At the r2SCAN+SOC level, rhombohedral Ga3Al2PSb4 in R3m (remark: doubtful: it includes the strain energy of another functional's geometry) shows a ΔEf of -0.25 eV/atom.
At the r2SCAN level, a (001) slab of Ti2Nb (about 13 Å thick) shows a WF of 3.33 eV.
At the MACE-MPA-0 (machine-learned potential) level, tetragonal ScTa2Ga4 in I4/mmm shows a bulk modulus of 123 GPa.
At the PBEsol level, a Pd atom occupying a Cu lattice site in hexagonal SrCuAs in P6_3/mmc (1 in 8) shows a density of states N(E) averaged over approximately EF ± 0.4 eV of 0.145 states/eV per atom.
According to HSE06, monoclinic Sr3Cu2In4 in C2/m (remark: doubtful: it includes the strain energy of another functional's geometry) has a ΔEf of -0.36 eV/atom.
According to r2SCAN, a (110)-oriented surface of tetragonal FeCo2Ni in P4mm (7.0 Å film) (remark: doubtful: it includes the strain energy of another functional's geometry) has a specific surface energy of 2.48 J/m^2.
At the r2SCAN level, a (100) slab of Y2Zn2Al (about 10 Å thick (on the ordered crystal's own axes), with Gd for the outermost Y) shows a net magnetic moment μ of 1.11 μB/atom.
At the PBEsol level, rhombohedral Zr4CuC2N in R-3m shows a lowest zone-centre optic mode frequency (negative when imaginary) of 92.74 cm^-1.
According to r2SCAN+SOC, a (010)-oriented surface of orthorhombic Ca2LaIr in Pnma (14.4 Å film) has a WF of 2.63 eV.
At the PBEsol level, a neutral C vacancy in Ta2RhC in R-3m (28-atom cell) shows a density of states N(E) averaged over approximately EF ± 0.4 eV of 0.636 states/eV per atom.
At the PET-MAD-S 1.6+D3(BJ) (machine-learned potential) level, a sheet of Sn4GeSSe9 in Cm (1 layer) shows a ΔEf of -0.31 eV/atom.
At the r2SCAN+SOC level, F substituting for O in BaRuO3 in P63mc (8.33% F) (remark: doubtful: the cells may differ in a second way, such as a distortion that only some of them made, so their differences needn't come from the stated change) shows a density of states N(E) averaged over approximately EF ± 0.4 eV of 0.499 states/eV per atom.
According to MS0, P substituting for O (site 3 of 5) in MgCrO4 in C2/m (1 in 32) (remark: doubtful: it includes the strain energy of another functional's geometry) has a substitution energy of 2.55 eV.
According to HSE06, a Sb atom occupying a Sn lattice site in monoclinic Mg3CdSn2O8 in C2/m (1 in 4) has a computed widest gap in the density of states around EF of 2.296 eV and a computed HOMO-LUMO energy gap ΔEHL of 0.000 eV.
According to r2SCAN, CuAuAgIn2 in P3m1 has a unit-cell parameter a of 4.493 Å, a lattice constant c of 5.592 Å, a mass density of 10.16 g/cm3, a mean nearest-neighbour (NN) spacing of 2.719 Å and an average distance between Cu and its 11 nearest neighbours of 2.834 Å.
According to HSE06+D3(BJ), Se substituting for Te (site 4 of 4) in HfSnTe4 in Cmc21 (1 in 24) has a computed widest gap in the density of states around EF of 0.427 eV and a computed HOMO-LUMO energy gap ΔEHL of 0.427 eV.
At the r2SCAN level, Y3Pt2AgIn3 in P-62m shows a computed VBM–CBM gap of 0.00 eV.
According to HSE06, a neutral Zn vacancy (5-fold site) in Y2AuZn5 in P21/m (32-atom cell) has a density of states N(E) averaged over approximately EF ± 0.4 eV of 0.451 states/eV per atom.
At the r2SCAN+D3(BJ) level, a (10-10)-oriented surface of hexagonal LiC6 in P6/mmm (11.2 Å film) shows a density of states N(E) averaged over approximately EF ± 0.2 eV of 0.267 states/eV per atom.
At the EV93 level, a (101)-oriented surface of tetragonal Ba2CaCu2ZnO6 in P4/mmm (3.7 Å film) shows a WF of 3.16 eV.
According to HSE06, a (001)-oriented surface of monoclinic Sr2Pd2In3 in C2/m (7.0 Å film) has a computed VBM–CBM gap of 0.00 eV.
According to PBEsol, a (100)-oriented surface of tetragonal EuIr2Si2 in I4/mmm (6.1 Å film) has a net magnetic moment μ of 1.33 μB/atom.
According to r2SCAN, a neutral O interstitial in orthorhombic KZrF5 in Immm (28-atom cell, from the pure elements) has an energy of formation of 2.35 eV.
According to PET-OMat-S+D3(BJ) (machine-learned potential), monoclinic TiSi3C4 in Cm has a lowest zone-centre optic mode frequency (negative when imaginary) of 201.9 cm^-1.
At the HSE06 level, a (11-20)-oriented surface of rhombohedral B2PSb in R3m (8.6 Å film) (remark: doubtful: it includes the strain energy of another functional's geometry) shows a specific surface energy of 1.25 J/m^2.
At the r2SCAN level, triclinic Mg4ZnCd3S8 in P1 shows a computed VBM–CBM gap of 2.73 eV.
According to MACE-MPA-0 (machine-learned potential), a (001)-oriented surface of triclinic W2Mo13 in P-1 (12.8 Å film) (remark: doubtful: a label or description may not fit the structure that was computed) has a specific surface energy of 3.40 J/m^2.
At the rev-vdW-DF2 level, a (010)-oriented surface of orthorhombic Sc2HfPd3Ge3 in Amm2 (17.4 Å film) (remark: doubtful: it includes the strain energy of another functional's geometry) shows a specific surface energy of 1.84 J/m^2.
According to PBEsol, a (100)-oriented surface of tetragonal YCo2Ga2 in I4/mmm (4.0 Å film) has a density of states N(E) averaged over approximately EF ± 0.2 eV of 1.018 states/eV per atom, a spin polarisation in the vicinity of the Fermi level of -45.74 % and a largest single-site spin moment (m_max) of 0.763 μB.
At the HSE06 level, a Lu atom occupying a Sc lattice site in tetragonal Sc2NbPt9 in P4/mmm (1 in 4) shows a density of states N(E) averaged over approximately EF ± 0.4 eV of 0.295 states/eV per atom.
According to HSE06, a Ba atom occupying a Cs lattice site in triclinic Cs2CaCd2Te4 in P-1 (1 in 8) has a substitution energy of 0.26 eV.
At the PBEsol level, a neutral Cd vacancy in MgCdZnS3 in Cm (36-atom cell, from the pure elements) shows an energy of formation of 4.29 eV.